Simulation summary

DFT-r2SCAN run on H_i at the a-SiO2/a-InGaZnO4 interface (model no. 2), 0.6 Å from interface 1 in a-InGaZnO4, bonded to 1 O for q = +1 and to 1 In + 1 Zn for q = -1, E_F at the VBM of a-InGaZnO4, relative to H2 molecules (remark: one site in one model; includes a wider rearrangement of the stack; not checked against measurements) finished: E_f (q = +1) = -2.34 eV
r²SCAN+rVV10//PBE0-D3(BJ) run on the gas-phase reaction Rh(EtCp)(cod) → Rh(CH3)(cod) + cyclo[C(CH2)CHCHCHCH], cod: 1,5-cyclooctadiene (remark: not checked against measurements) finished: ΔH_r(T = 298 K) = 313.0 kJ mol⁻¹
transition-state theory on HSE06-D3(BJ) on r²SCAN+rVV10 geometries run on one CH4 molecule on free-standing monolayer h-BN with a four-atom hole (one N and its three neighbours) whose 6 rim atoms are replaced by O (remark: not checked against measurements; rough, by a factor of ten or more; no tunnelling) finished: log₁₀ of the per-pore translocation rate in s⁻¹ from gas at 25 °C and 1 bar = -30.7, log₁₀ of the per-pore translocation rate in s⁻¹ from gas at 400 °C and 1 bar = -10.7
rev-vdW-DF2 run on BH3 on Mo(110) with 7.1 preadsorbed F atoms per nm², slab area 1.12 × 10⁻¹⁴ cm² per cell (remark: this method missed its lab check on clean surfaces; the layer rearranges into a higher form than its reference, and a lower one may exist) finished: adsorbate binding energy (negative = attractive) = -2.34 eV, change in E_ads with respect to the pristine surface (positive = less strongly bound) = 0.63 eV
HSE06-D3(BJ)//r²SCAN+rVV10 run on otherwise clean Ge(001)-2×1 having one C atom as dimer partner of the first atom, reaction H* + H* → H2(g) (recombinative desorption) at neighbouring atoms of two dimers in one row (Ge-H and Ge-H), slab model with a 2.56 nm² lateral cell (remark: not checked against measurements) finished: net reaction energy to the desorbed, separated products = 0.81 eV
DFT-r2SCAN run on a-InGaZnO4 (cooling rate 270 K/ps), Ga atom (bonded to 4 O; 1.70 Å from the defect) at an O vacancy (charge +2; the missing O was bonded to 1 In, 1 Ga and 1 Zn; nearest metals Ga at 1.7 Å, Zn at 2.4 Å, In at 2.9 Å, Zn at 3.1 Å and In at 3.6 Å) (remark: not checked against measurements; a learned potential made the glass; the structure isn't a minimum in HSE06; without the cell's charged background, about 0.2 eV higher per unit of positive charge; with the core hole its sign may differ) finished: initial-state Ga 1s core-level shift (CLS) from the mean Ga binding energy in the defect-free film = 0.63 eV, ΔE_B(Ga 1s, initial state) with respect to the same site in the defect-free cell = 0.36 eV
DFT-r2SCAN run on interstitial O in amorphous In-Ga-Zn-O with an In:Ga:Zn atomic ratio of 3:2:1, at a site where it rests at charge 0 as a peroxide ion, with O bonded to In at 2.35 Å, In at 2.38 Å, In at 2.44 Å, and O bonded to In at 2.13 Å, In at 2.17 Å, In at 2.43 Å, Fermi level at the conduction band minimum, against ½O2 (remark: a learned potential made the glass; not checked against measurements, and a related check on crystals missed; one site in one model) finished: E_f (q = 0) = 0.94 eV, E_f (q = -2) = -0.69 eV
r²SCAN+rVV10 run on W grown pseudomorphically on clean TiN(111) with Ti termination, 1 ML coverage (remark: the slab's magnetism may be an artefact) finished: Φ = 5.08 eV, shortest distance between the first layer and substrate Ti atoms = 2.68 angstrom, average Bader charge of the first-layer atoms = -0.57 e, absolute Hirshfeld spin moment per atom of the top layer = 0.00 Bohr magnetons, E_d − E_F of the surface layer = 0.40 eV
harmonic transition-state theory on optB88-vdW//rev-vdW-DF2 run on CH3NCH* + O* → CH3NC* + OH* step on the (0001) surface of Ru (remark: the same calculation in rev-vdW-DF2 missed its lab check on barriers) finished: base-10 logarithm of the per-site forward rate constant in s⁻¹ at 200 °C and unit coverages = -4.8, base-10 logarithm of the per-site forward rate constant in s⁻¹ at 300 °C and unit coverages = -1.4, base-10 logarithm of the per-site forward rate constant in s⁻¹ at 400 °C and unit coverages = 0.9, log10(k_rev/s⁻¹) at 300 °C, per site at unit coverages = 4.2
r²SCAN-D4//ωB97X-D3(BJ) run on gaseous C2F3Cl, name: chlorotrifluoroethylene (remark: this method's mean absolute error is over its lab check's limit) finished: vertical ionization potential = 9.70 eV, adiabatic electron affinity EA_ad = 0.40 eV
PBE0-D3(BJ) run on gas-phase reaction SnH3(vinyl) → SnH4 + C2H2 (remark: not checked against measurements) finished: ΔH‡_298K for a single step = 342.2 kJ mol⁻¹, single-step entropy of the transition state relative to the reactants at 298 K and 1 bar = 12 J/(mol K)
rev-vdW-DF2 on r²SCAN+rVV10 geometries run on single Au atom on freestanding 1H-phase WS2 monolayer with two S vacancies on opposite faces at nearest sites (remark: not checked against measurements) finished: permeation barrier across the sheet, referenced to the landing site = 4.13 eV
HSE06 on r²SCAN geometries run on a-InGaZnO (In:Ga:Zn = 2:1:2), O atom (bonded to 2 In and 2 Zn; 3.56 Å from the defect) at interstitial H (charge -1; as a hydroxyl; nearest metals Zn at 2.6 Å, In at 2.7 Å, In at 2.7 Å, Zn at 2.9 Å and In at 2.9 Å) (remark: such values missed their lab check; a learned potential made the glass; it may ionize in a larger cell; metals trap two of the electrons, and in HSE06 such forms are almost never as stable as charge +1; the sign means little, as η is near 1) finished: oxygen-17 quadrupolar coupling C_Q = -1.85 MHz
HSE06 ΔSCF on r²SCAN+rVV10 geometries run on pristine MgO(100), O atom (in CHO2; bonded to C, and to Mg of the surface; accepting an H bond from O; one of 2 alike) of reacted HCOOH (split into CHO2 (on Mg) and H (on O)), areal coverage of 0.71 per square nanometer (remark: not checked against measurements; other products may be lower) finished: ΔBE(O 1s) vs. O bonded to C in HCOOH(g) = -2.63 eV
optB88-vdW//rev-vdW-DF2 run on SiH4* + Br* → SiH3* + HBr* step on the (110) surface of W (remark: not checked against measurements) finished: reaction energy E_rxn, non-interacting separate adsorbates = 2.09 eV
a collision-limit estimate on r²SCAN-D4//PBE0-D3(BJ) run on the gas-phase reaction [SnEt2]2 → 2 SnEt2 (remark: not checked against measurements) finished: log₁₀ of the upper-bound high-pressure-limit rate coefficient in s⁻¹ at 200 °C = 4.3, log₁₀ of the upper-bound high-pressure-limit rate coefficient in s⁻¹ at 300 °C = 6.9, log₁₀ of the upper-bound high-pressure-limit rate coefficient in s⁻¹ at 400 °C = 8.7